ωB97M-V/SMD//B3LYP-D4 run on second intermediate of the SiF3–NHSi(OH)3 cluster (modelling silicon nitride) during acid hydrolysis of its Si–N bond with H3O⁺ in water, 3 further explicit waters, etchant at 1 mol/L, associative path; at this point: adduct finished: WBI of the Si–N bond to the leaving group = 0.76, intrinsic atomic orbital (IAO) charge on the Si center = 1.97 e, IAO charge on the leaving N = -1.22 e, Si–O Wiberg index for the newly created bond = 0.65
ωB97M-V/SMD//B3LYP-D4 run on second transition state of the Si-N bond-breaking wet-etch reaction between aqueous HF and SiF3-N(SiH3)2 (SiN_x cluster model), 6 further explicit waters, etchant at 1 mol/L, associative path; at this point: Si-O forms finished: WBI of the Si–N bond to the leaving group = 0.69, intrinsic atomic orbital (IAO) charge on the Si center = 1.97 e, IAO charge on the leaving N = -1.32 e, Wiberg bond order of the Si–O bond being formed = 0.10
ωB97M-V/SMD//B3LYP-D4 run on fifth transition state in the aqueous cleavage of the Si-N bond of Si(NH2)3-N(SiH3)2 (a cluster model of silicon nitride) by water (helped by H3PO4), 3 further explicit waters, etchant at 1 mol/L, associative path; at this point: H transfer finished: WBI of the Si–N bond to the leaving group = 0.64
ωB97M-V/SMD//B3LYP-D4 run on fifth intermediate in the aqueous cleavage of the Si-N bond of Si(NH2)3-NHSi(OH)3 (a cluster model of silicon nitride) by HF with H3O⁺, 3 further explicit waters, etchant at 1 mol/L, its parts already together, associative path; at this point: adduct finished: WBI of the Si–N bond to the leaving group = 0.50
ωB97M-V/SMD//B3LYP-D4 run on the third transition state in the aqueous cleavage of the Si-N bond of Si(NH2)F2-NHSiH3 (a cluster model of silicon nitride) by F⁻ with NH4⁺, 3 further explicit waters, etchant at 1 mol/L, its parts already together, associative path; at this point: Si-O forms and H transfer finished: WBI of the Si–N bond to the leaving group = 0.77, intrinsic atomic orbital (IAO) charge on the Si center = 1.93 e, IAO charge on the leaving N = -1.18 e, Wiberg bond order of the Si–O bond being formed = 0.09
ωB97M-V/SMD//B3LYP-D4 run on third intermediate in the cleavage of the Si-N linkage of the Si(OH)3-N(CH3)SiH3 SiCN cluster by F⁻ in aqueous solution, 3 further explicit waters, etchant at 1 mol/L, associative path; at this point: adduct finished: WBI of the Si–N bond to the leaving group = 0.33, intrinsic atomic orbital (IAO) charge on the Si center = 1.86 e, IAO charge on the leaving N = -0.79 e, Si–F Wiberg index for the newly created bond = 0.50
ωB97M-V/SMD//B3LYP-D4 run on the fifth intermediate in the aqueous cleavage of the Si-N bond of Si(NHSiH3)2F-NHSiH3 (a cluster model of silicon nitride) by HF with H3PO4, 3 further explicit waters, etchant at 1 mol/L, its parts already together, associative path; at this point: adduct finished: WBI of the Si–N bond to the leaving group = 0.49, intrinsic atomic orbital (IAO) charge on the Si center = 1.83 e, IAO charge on the leaving N = -0.93 e, Si–O Wiberg index for the newly created bond = 0.60
ωB97M-V/SMD//B3LYP-D4 run on transition state 1 of the aqueous reaction in which water, aided by NH3, splits the Si–N bond of the Si nitride model cluster Si(NH2)2(OH)-N(SiH3)2, 3 further explicit waters, etchant at 1 mol/L, associative path; at this point: Si-O forms and 2 H transfers finished: WBI of the Si–N bond to the leaving group = 0.64, intrinsic atomic orbital (IAO) charge on the Si center = 1.74 e, IAO charge on the leaving N = -1.34 e, Wiberg bond order of the Si–O bond being formed = 0.41
ωB97M-V/SMD//B3LYP-D4 run on second intermediate in the aqueous cleavage of the Si-N bond of Si(NHSiH3)(NH2)2-NH2 (a cluster model of silicon nitride) by water, 3 further explicit waters, in pure water, associative path; at this point: adduct finished: WBI of the Si–N bond to the leaving group = 0.37, Si–O Wiberg index for the newly created bond = 0.57
ωB97M-V/SMD//B3LYP-D4 run on first intermediate in the aqueous cleavage of the Si-N bond of SiF2-NH in the ring SiF2NH(SiH2NH) (a cluster model of silicon nitride) by water (helped by H3PO4), 3 further explicit waters, etchant at 1 mol/L, associative path; at this point: adduct finished: WBI of the Si–N bond to the leaving group = 0.68, intrinsic atomic orbital (IAO) charge on the Si center = 1.87 e, IAO charge on the leaving N = -1.21 e, Si–O Wiberg index for the newly created bond = 0.45
ωB97M-V/SMD//B3LYP-D4 run on first transition state in aqueous cleavage of the Si-N bond of Si(CH3)3-NHSiH3 (cluster model of SiCN) by OH⁻ with N(CH3)4⁺, 3 further explicit waters, etchant at 1 mol/L, its parts already together, associative path; at this point: Si-O forms finished: WBI of the Si–N bond to the leaving group = 0.59, intrinsic atomic orbital (IAO) charge on the Si center = 1.45 e, IAO charge on the leaving N = -1.15 e, Wiberg bond order of the Si–O bond being formed = 0.26
ωB97M-V/SMD//B3LYP-D4 run on second intermediate of Si–N bond scission in SiF3–N(CH3)2 (SiCN cluster model) by aqueous HF together with H3O⁺, 3 further explicit waters, etchant at 1 mol/L, its parts already together, associative path; at this point: adduct finished: WBI of the Si–N bond to the leaving group = 0.46, intrinsic atomic orbital (IAO) charge on the Si center = 1.97 e, IAO charge on the leaving N = -0.47 e, Si–O Wiberg index for the newly created bond = 0.42
ωB97M-V/SMD//B3LYP-D4 run on the first transition state in the aqueous cleavage of the Si-N bond of SiF3-NHSiH3 (a cluster model of silicon nitride) by OH⁻, no further explicit waters, etchant at 1 mol/L, associative path; at this point: Si-O forms and H transfer finished: WBI of the Si–N bond to the leaving group = 0.87, intrinsic atomic orbital (IAO) charge on the Si center = 2.04 e, IAO charge on the leaving N = -1.25 e, Wiberg bond order of the Si–O bond being formed = 0.10
ωB97M-V/SMD//B3LYP-D4 run on the fourth transition state in the aqueous cleavage of the Si-N bond of Si(OSiH3)2(NH2)-NHSiH3 (a cluster model of silicon oxynitride) by HF with HCl, 3 further explicit waters, etchant at 1 mol/L, its parts already together, associative path; at this point: Si-N breaks finished: WBI of the Si–N bond to the leaving group = 0.03, intrinsic atomic orbital (IAO) charge on the Si center = 1.92 e, IAO charge on the leaving N = -1.03 e